## Zn2CuMgO4 (Pm)
MACE-MPA-0 (machine-learned potential) results
formation energy: -1.59 eV per atom

## ordered Sn0.25Ge0.125Si0.625 (Cmm2)
PET-OMat-S (machine-learned potential) results
shear modulus (Hill average): 40.99 GPa
Young's modulus (Hill average): 101.8 GPa
Poisson's ratio (Hill average): 0.241
Vickers hardness (empirical estimate): 6.189 GPa
longitudinal speed of sound in a polycrystal: 5.581 km/s
transverse speed of sound in a polycrystal: 3.260 km/s

## SnGe5 (C2/m), (001) plane strained biaxially by -1%
PET-MAD-S 1.6 (machine-learned potential) results
volume: 24.6 Å³ per atom

## LuLiCs2Cl6 (R-3m), -1.2% [11-20] uniaxial strain
LDA results
volume: 25.7 Å³ per atom

## SnSiGe2O8 (P-1)
PBE results
volume: 10.0 Å³ per atom

## VHfN2 (P4/mmm), -3.6% uniaxial deformation along [100], cell otherwise fixed
LDA results
remark: not the ground state
density of states within about 0.2 eV of the Fermi level: 0.743 states/eV per atom
mean Fermi velocity: 4.322 10⁵ m/s
largest spin moment on one atom: 0.000 μB

## AlGe2TaO6 (Fm-3m)
PBE results
hole mass (harmonic mean over directions): 0.416 m_e

## ordered Hf0.5Ti0.5S2 (P-3m1), (0001) plane strained biaxially by -1%
HSE06 results
theoretical smallest direct gap: 1.130 eV